Q: What does DFT (r2SCAN) give for hexagonal Li₄SiB₂ (space group P-6m2, hexagonal)?
A: The shear modulus is 21 GPa and the elastic modulus (E) is 51 GPa.